[PBEsol (partly with r2SCAN force constants) + T-matrix and Boltzmann transport] beta-silicon nitride, As_Si defect, BTE-RTA, T = 300 K, q = +1, n_def = 1e20 cm⁻³, carrier-phonon scattering not included (remark: the same calculation in r2SCAN missed its lab check on dopants that give free carriers; the defect's scattering is probably a little low; this method makes the pure crystal's conductivity far too high): 50% accumulation frequency of the lattice thermal conductivity = 3.6 THz, phonon mean free path Λ corresponding to a normalized cumulative thermal conductivity of 50% = 250 nm
[B2GP-PLYP-D3(BJ)//ωB97X-D3(BJ)] gas-phase electron-impact dissociative ionization MoOCl(OH) + e⁻ → O⁺ + MoCl(OH) + 2e⁻ (remark: not checked against measurements): thermochemical onset at 0 K = 20.56 eV
[harmonic transition-state theory on r2SCAN+rVV10//rev-vdW-DF2] surface reaction MoOCl₄_ad → MoOCl₃_ad + Cl_ad on Si-terminated MoSi₂(112) (tetragonal phase) in the presence of 12.1 coadsorbed O per nm², supercell area of 1.24 nm² (remark: the same calculation in rev-vdW-DF2 missed its lab check on clean surfaces' barriers; the surface itself rearranges; an adsorbed state may be short-lived; it may split as it lands; the layer has a lower arrangement that the search missed; may include a further rebuilding of the surface): lg(k_fwd/s⁻¹) at 200 °C = 6.7, lg(k_fwd/s⁻¹) at 300 °C = 8.1, lg(k_fwd/s⁻¹) at 400 °C = 9.1
[transition-state theory on optB88-vdW//r2SCAN+rVV10] OH-terminated amorphous SiO₂ (4.1 OH nm⁻²), reaction O-H* + MoCl5 → O-MoCl4* + HCl at a full inhibitor layer of (tert-butyl)(dimethylamino)dimethylsilane (bound by SiMe2(tBu)(NMe2) + H* → SiC6H15* + C2H7N; 2.1 per nm²), 10 Pa gas pressure, 1.45 nm² cell (remark: not checked against measurements; one patch of a glass that a learned potential made; the slab has a lower form; with estimated vibrations): log10(r_net / s⁻¹) per site at 250 °C, competing reactions neglected = -6.9, log10(r_net / s⁻¹) per site at 400 °C, competing reactions neglected = -5.7, log10(r_net / s⁻¹) per site at 550 °C, competing reactions neglected = -4.8